transition-state theory on PBEsol with r²SCAN+rVV10's prefactor gives a single Cu atom adsorbed on monolayer 1T-HfSe$_2$ (remark: the same calculation in r2SCAN+rVV10 missed its lab check on barriers) a hopping rate per path in the easiest direction at 25 °C of 7.6 s⁻¹, a hopping rate per path in the easiest direction at 100 °C of 1700 s⁻¹, a hopping rate per path in the easiest direction at 250 °C of 760000 s⁻¹ and a hopping rate per path in the easiest direction at 400 °C of 2.3e+07 s⁻¹.
PBEsol ΔSCF on r²SCAN geometries predicts that a pair made of oxygen-site fluorine and the zirconium vacancy (F$_\text{O}$–V$_\text{Zr}$) in ZrSiO$_4$ in I4$_1$/amd (charge -3, atom: O with 1 Si at 1.59 Å and 1 Zr at 2.06 Å, 2.2 Å from the defect) (remark: such values missed their lab check) has an O 1s core-level shift (CLS) referenced to the ideal bulk crystal of -1.95 eV.
B3LYP-D4/C-PCM gives the second intermediate in the aqueous cleavage of the Si-C bond of SiF3-CH2Si(OH)3 (a cluster model of SiC or SiCO) by F⁻ (3 further explicit waters, etchant at 1 mol/L, associative path; at this point: adduct) a Si–C distance to the leaving group of 1.934 angstrom, a length of the new Si-O bond of 1.978 angstrom and an angle between the newly formed bond and the leaving-group bond of 89 deg.
hybrid DFT (HSE06) gives a regular Si-Si bond near the SiO$_2$/relaxed Si$_{0.25}$Ge$_{0.75}$(001) interface (0.7 Å into the Si0.25Ge0.75 from interface 2, total charge 0, reaction: Si-Si + H2O → Si-OH + H-Si) (remark: one path at one site in one model; the bonds that change differ from those named; the reactants have a lower arrangement; not checked against measurements) an initial-state energy relative to the isolated neutral site and gas-phase H$_2$O of 0.23 eV.
r²SCAN on HSE06 geometries gives gallium-site tantalum (Ta$_\text{Ga}$) in β-Ga$_2$O$_3$ in C2/m (charge +1, spin 1/2, on the Ga site with 6 O at a mean 2.00 Å, about Cs symmetry, nucleus: Ta with 6 O at 1.97 to 2.14 Å, part of the defect and with the most spin) (remark: sensitive to the k-mesh) a N↑ − N↓ in the atom's Voronoi cell of 0.672 electrons.
PBEsol (partly with r²SCAN force constants) + T-matrix and Boltzmann transport predicts that aluminum-site zirconium (Zr$_\text{Al}$) in sapphire (Al$_2$O$_3$) (1 × 10²⁰ cm⁻³ neutral defects, each with 1 unpaired spin) (remark: the same calculation in r2SCAN missed its lab check; leaves out scattering by the defect's spin or reorientation; sensitive to a small gap between the defect's levels) has an average inverse relaxation time for phonon-defect scattering at 2 THz of 2.4 ns⁻¹, an average inverse relaxation time for phonon-defect scattering at 3 THz of 22 ns⁻¹, an average inverse relaxation time for phonon-defect scattering at 4 THz of 250 ns⁻¹, an average inverse relaxation time for phonon-defect scattering at 6 THz of 200 ns⁻¹, an average inverse relaxation time for phonon-defect scattering at 8 THz of 140 ns⁻¹ and an average inverse relaxation time for phonon-defect scattering at 12 THz of 150 ns⁻¹.
optB88-vdW//rev-vdW-DF2 gives the reaction Ni(EtCp)* → Ni(cyclo[C(CHCH3)CHCHCHCH])* + H* on Al-terminated Ni2Al3(10-11) (remark: the same calculation in rev-vdW-DF2 missed its lab check) an activation energy from the adsorbed reactant of 1.06 eV.
optB88-vdW//rev-vdW-DF2 gives an adsorbed Cl atom on the Al-terminated Al$_3$Ta(110) surface precovered with 9.3 C atoms/nm² (surface cell area 1.4 nm²) (remark: the same calculation in rev-vdW-DF2 missed its lab check on clean surfaces; the surface itself rearranges; the layer rearranges into a lower form than its reference; the layer has a lower arrangement that the search missed; the search may have missed a lower arrangement of the layer; may include a further rebuilding of the surface) an adsorbate binding energy (negative = attractive) of -4.65 eV.
PBEsol + SOC + Landauer transport predicts that the (40-41) twin boundary in WC-type WC (remark: the same calculation in r2SCAN missed its lab check on pure metals' clean boundaries; a lower structure may exist) has a resistance–area product (RA) of 9.17 fΩ m², a mean electron reflection probability of 71.5 % and a Landauer conductance per unit area of 0.07801 ×10¹⁵ S/m².
hybrid DFT (HSE06) gives a pair made of carbon-site chlorine and a fluorine interstitial defect (Cl$_\text{C}$–F$_\text{i}$) in 4H-SiC (4H polytype, charge +1, spin 1/2, on the hexagonal site of C, about C1 symmetry, nucleus: F with 1 Si at 1.75 Å, part of the defect, 2.81 Å from the atom with the most spin) (remark: in a test radical the isotropic part was over 25% off the all-electron value) a ¹⁹F isotropic hyperfine interaction A$_{iso}$ of -1.60 MHz and a ¹⁹F dipolar hyperfine coupling T (A∥ = A$_{iso}$ + 2T) of 1.73 MHz.
hybrid DFT (HSE06) predicts that near-interfacial Ga_i defect in an a-Al$_2$O$_3$/a-InGa$_3$Zn$_2$O$_8$ stack (z = 5.2 Å into a-Al$_2$O$_3$ (z = 0 at interface 2), nearest bonded atoms 4 O at q = +3 and 1 O at q = +1) (remark: one site in one model; one charge is only metastable; this method missed its lab check; includes rebonding) has a total mass-weighted displacement, +3/+1 of 15.7 amu^½ Å.
r²SCAN+rVV10 predicts that a surface Ta atom (bonded to 10 Ta, and to Cl of the adsorbate; level with the adsorbate-free surface's top heavy atom; one of 4 alike) beside reacted SiH2Cl2 (split into SiH (on Ta), H (on Ta) and 2 × Cl (on Ta)) on bare Ta(110) (coverage 0.81 per nm²) (remark: other products may be lower) has a smallest bond length d(Ta–Ta) of 2.78 angstrom, a max. Ta-Ta bond distance of 3.41 angstrom and a surface–adsorbate Ta–Cl bond length of 2.54 angstrom.
ωB97M-V/SMD//B3LYP-D4 gives aqueous scission of the Si-Si bond in SiH(OH)-Si by water, assisted by H$_3$PO$_4$, on the edge of a 10-atom silicon cage terminated with H, a cluster model of Si (100) (1 M etchant, 3 more waters treated explicitly, associative channel) (remark: this method missed its lab check; the change with temperature is unreliable) a ΔG‡ at 80 °C (maximum rise in G from the reactants or any prior minimum) of 105.8 kJ mol⁻¹, a common logarithm of the transition-state theory (TST) rate per bond per second in 1 molar etchant at 80 °C of -2.8, a ΔG‡ at 160 °C (maximum rise in G from the reactants or any prior minimum) of 124.0 kJ mol⁻¹ and a common logarithm of the transition-state theory (TST) rate per bond per second in 1 molar etchant at 160 °C of -2.0.
optB86b-vdW on r²SCAN geometries gives scandium diffusion by exchange with a vacancy in Ta$_2$AlC in P6$_3$/mmc (starting from an Sc_Al–V_Al pair, whose minimum-energy arrangement puts Sc on the Ta sublattice) (remark: not checked against measurements; the host rearranges differently round the pair and the lone vacancy) a solute–vacancy binding energy (positive = attractive) of 0.06 eV.
DFT (r2SCAN) gives interstitial O in amorphous In-Ga-Zn-O with an In:Ga:Zn atomic ratio of 5:1:6 (charge -2, as an oxide ion, with O bonded to Zn at 1.96 Å, In at 2.04 Å, Zn at 2.07 Å) (remark: a learned potential made the glass) a highest harmonic wavenumber of the defect with the host atoms frozen of 506 cm⁻¹ and a QTAIM charge of that O atom of -1.25 e.
r²SCAN on r²SCAN+rVV10 geometries predicts that the reaction Al-O + H2S → Al-SH + H-O of one molecule with one Al-O bond in amorphous LaAlO3 (at one 1.8 Å bond picked for a low transition state and for a low product, with the attacked Al bonded to 4 O, and the leaving O to 1 Al and 2 La at angles of 105° and 107° to the bond) (remark: the same calculation in r2SCAN+rVV10 missed its lab check on reaction energies; a learned potential made the glass; other bonds change too; the search is unsure in glasses with a metal; the molecule falls apart with no barrier; the attacked bond doesn't fully break; includes a lasting rearrangement of the glass) has a Δ$_r$E relative to the infinitely separated molecule and glass, negative if exoergic of 0.49 eV.
PW6B95-D3(BJ)//ωB97X-D3(BJ) predicts that the reactant complex of the gas-phase ligand exchange MoO2(acac)2 + Zn(C2H5)2 → MoO2(C2H5)(acac) + Zn(C2H5)(acac) (singlet; acac: acetylacetonate) (remark: not checked against measurements) has a 298 K enthalpy referenced to the isolated reactants of -56.2 kJ mol⁻¹.
DFT (PBEsol) predicts that monoclinic (P21/c) HfO$_2$ with S on 1.56% of the anion sites (variable-cell relaxation to zero stress, Hf$_{32}$O$_{63}$S supercell) has an ε$_r$^S (static, mean) of 19.0, a lowest eigenvalue of the clamped static dielectric tensor of 15.5, an intermediate principal static dielectric constant (strain-clamped) of 19.6 and a largest principal static relative permittivity ε^S of 21.8.
ωB97M-V//ωB97X-D3(BJ) predicts that the gas-phase ligand-exchange reaction Al(C$_2$H$_5$)(CH$_3$)Cl + Zn(C$_2$H$_5$)$_2$ → Al(C$_2$H$_5$)$_2$Cl + Zn(C$_2$H$_5$)(CH$_3$) has an Eckart transmission coefficient for the highest-energy transition state at 100 °C of 1, an Eckart transmission coefficient for the highest-energy transition state at 200 °C of 1, an Eckart transmission coefficient for the highest-energy transition state at 300 °C of 1 and an Eckart transmission coefficient for the highest-energy transition state at 400 °C of 1.
r²SCAN with HSE06 band edges gives a carbon interstitial defect (C$_\text{i}$) in zinc-blende ZnS (chemical potentials referenced to the elemental phases) (remark: a lower state may be missing; not checked against measurements) a defect formation energy with E$_F$ halfway between the VBM and CBM of 5.43 eV and a stable charge state q at midgap E$_F$ of 0.00 e.
PBEsol ΔSCF on HSE06 geometries gives a Hf atom (bonded to 7 O at 1.96 to 2.40 Å; 0.3 Å into the amorphous SiO2 from the SiO2/HfO2 interface nearest the channel's lower face) in a stack of film of HfO$_2$ on SiO$_2$-covered Si(001) (remark: atoms' shifts narrowly missed their lab check; one small model of the interface; a final state kept from drawing electrons into an empty level; the frozen core made Hf's shifts 21% too large in test molecules; includes this model's interface dipole) a ΔE$_B$(Hf 4f) referenced to the average line position inside the a-HfO$_2$ layer of 0.06 eV, a Hf 4f XPS shift (initial-state part, referenced to the average peak position inside the amorphous HfO$_2$ film) of -0.11 eV and a final-state screening component of the Hf 4f XPS shift from the mean line in the bulk-like region of the amorphous HfO$_2$ of 0.17 eV.
HSE06 on r²SCAN geometries gives an O atom (bonded to 3 In and 1 Ga at 1.88 to 2.47 Å) in amorphous In-Ga-Zn oxide (In:Ga:Zn = 4:1:1) (defect-free, quenched sample 5) (remark: such values missed their lab check; a learned potential made the glass) a nuclear quadrupole coupling constant C_Q of ¹⁷O of 2.66 MHz.
r²SCAN+rVV10 predicts that the band of the C-O stretch of CO bonded to Ru (the lower in wavenumber of 2 such; one mode per cell) at the reacting site after the step O-H* + RuCpEt(CO)2 → O-Ru(C5H5)(CO)2* + C2H6 on α-cristobalite SiO2(101) with 4.9 single silanols per nm² (1.6 nm² cell) (remark: such values missed their lab check in r2SCAN+rVV10; the product may have lower forms) has a harmonic frequency of 2035 cm⁻¹ and a harmonic frequency with H replaced by D of 2035 cm⁻¹.
r²SCAN+rVV10 gives Sc adatom on free-standing O-doped 1H-MoTe$_2$ monolayer (one upper-face Te replaced by O) (adsorbed from below) a Bader charge on the Sc atom of 1.15 e, a Hirshfeld spin moment of Sc of 1.20 μ_B, a net spin moment of 1 μ_B and a distance of closest approach between Sc and Te atoms of 2.78 angstrom.